Calculated properties

The complex formed by a Ti atom occupying a Ga lattice site and an O self-interstitial in monoclinic Ga2O3 (net charge +1, Ga and O sites with Ga–O bond lengths of 1.94–2.07 Å (×6) and 1.84–1.94 Å (×3) respectively) was studied in r2SCAN (remark: such values missed their lab check), where its initial-state ΔEB(O 1s), defective minus perfect crystal, for a single atom 2.9 Å from the defect centre (lower signed value of 2 site types there) equals 0.24 eV, its initial-state O 1s core-level binding energy shift relative to the pristine crystal for an atom 2.9 Å from the defect center (higher value of 2 inequivalent site types at that distance) equals 0.52 eV, its O 1s binding energy shift relative to defect-free bulk in the initial-state approximation (single atom 3.0 Å from the defect centre) equals 0.47 eV, its O 1s binding energy shift relative to defect-free bulk in the initial-state approximation (single atom 3.7 Å from the defect centre) equals 0.42 eV and its O 1s binding energy shift relative to defect-free bulk in the initial-state approximation (single atom 3.8 Å from the defect centre) equals 0.28 eV.

The complex formed by a Sr atom occupying a La lattice site and a Sr atom occupying a La lattice site in rhombohedral LaAlO3 in R-3c (defect charge of 0) was studied in r2SCAN (remark: such values missed their lab check), where its initial-state O 1s core-level binding energy shift relative to the pristine crystal, averaged over 2 atoms at 3.3 Å from the defect center (lower value of 2 inequivalent site types at that distance) equals -0.14 eV, its initial-state O 1s core-level binding energy shift relative to the pristine crystal for an atom 3.3 Å from the defect center (higher value of 2 inequivalent site types at that distance) equals -0.05 eV, its initial-state O 1s BE shift vs. pristine bulk (2-atom average, 4.2 Å from defect center, 3rd highest value of 3 site types there) equals -0.18 eV, its O 1s BE(defective) − BE(pristine), initial state only, single atom, 2nd highest value of 3 kinds of site at 4.2 Å from the defect centre equals -0.08 eV, its initial-state ΔEB(O 1s), defective minus perfect crystal, for a single atom 4.2 Å from the defect centre (highest signed value of 3 site types there) equals 0.12 eV and its O 1s binding energy shift relative to defect-free bulk in the initial-state approximation (single atom 4.3 Å from the defect centre) equals -0.09 eV.

Within r2SCAN, Mg on Hf's site next to Mg on Hf's site in monoclinic HfO2 in P21/c (charge -2) (remark: such values missed their lab check) is found to have an initial-state O 1s core-level binding energy shift relative to the pristine crystal for an atom 3.0 Å from the defect center (higher value of 2 inequivalent site types at that distance) of -0.62 eV, an initial-state ΔEB(O 1s), defective minus perfect crystal, for a single atom 3.1 Å from the defect centre (lower signed value of 2 site types there) of -0.85 eV, an initial-state O 1s core-level binding energy shift relative to the pristine crystal for an atom 3.1 Å from the defect center (higher value of 2 inequivalent site types at that distance) of 2.01 eV, an O 1s binding energy shift relative to defect-free bulk in the initial-state approximation (single atom 3.2 Å from the defect centre) of -0.77 eV, an O 1s binding energy shift relative to defect-free bulk in the initial-state approximation (single atom 3.8 Å from the defect centre) of -0.77 eV and an O 1s binding energy shift relative to defect-free bulk in the initial-state approximation (single atom 3.9 Å from the defect centre) of -0.61 eV.

Within r2SCAN, the complex formed by a Ge atom occupying a Zr lattice site and a N atom occupying an O lattice site in baddeleyite (ZrO2) (+3 charge state, on the oxygen site with 3 zirconium neighbors between 2.05 and 2.16 Å) (remark: such values missed their lab check) is found to have an initial-state ΔEB(O 1s), defective minus perfect crystal, for a single atom 1.9 Å from the defect centre (lower signed value of 2 site types there) of 2.18 eV, an initial-state O 1s core-level binding energy shift relative to the pristine crystal for an atom 1.9 Å from the defect center (higher value of 2 inequivalent site types at that distance) of 2.51 eV, an initial-state ΔEB(O 1s), defective minus perfect crystal, for a single atom 2.4 Å from the defect centre (lower signed value of 2 site types there) of 0.96 eV, an initial-state O 1s core-level binding energy shift relative to the pristine crystal for an atom 2.4 Å from the defect center (higher value of 2 inequivalent site types at that distance) of 1.06 eV, an initial-state EB(defective) − EB(pristine) for O 1s, averaged over 2 atoms 2.8 Å from the defect center of 1.07 eV and an initial-state ΔEB(O 1s), defective minus perfect crystal, for a single atom 3.1 Å from the defect centre (lower signed value of 2 site types there) of 0.59 eV.